Within TM, ZrVN2 in I41/amd (remark: not the ground state) is found to have a density of states within about 0.4 eV of the Fermi energy of 0.597 states/eV per atom, a spin polarization ratio near the Fermi energy of 51.32 % and a largest atomic spin magnetic moment of 1.553 μB.

The (100) surface plane of In5P3Sb2 in C2 (t_film = 9.7 Å) was studied in HISS+SOC (remark: doubtful: it includes the strain energy of another functional's geometry), where its surface energy equals 0.9 J/m^2.

Within GGA-PBEsol, a neutral vacant hafnium site (site 2 of 3) in Hf2Se3 in P-31c (periodic cell with 40 atoms) is found to have a density of states within about 0.4 eV of the Fermi energy of 0.388 states/eV per atom.

Mn2FeAl in F-43m was studied in GGA-PBEsol (remark: doubtful), where its density of states within about 0.4 eV of the Fermi energy equals 1.030 states/eV per atom and its spin polarization ratio near the Fermi energy equals 76.56 %.

Within r2SCAN+D3(BJ), a sulfur dopant on a selenium site in chalcopyrite CuAlSe2 (1-in-16 replacement) is found to have an energy of substitution of -0.5 eV.

Within HSE06 hybrid DFT, B substituting for N in Ti4InBiN2 in P-6m2 (1 in 8) is found to have an energy of substitution of 1.8 eV.

Within r2SCAN+SOC, the (110) surface plane of Sc2HfCu in P4/mmm (t_film = 6.7 Å) is found to have a vacuum work function of 3.3 eV.

Within r2SCAN meta-GGA, an aluminum dopant on a zinc site (site 2 of 5) in TiAg3Zn12 in P4/mmm (dopant: Al, 4.17%) is found to have a lattice parameter a of 3.993 Å, a unit cell dimension c of 14.91 Å, an average bond length at the dopant site (12 nearest neighbors) of 2.782 Å and a change in cell volume per atom of 0.475 %.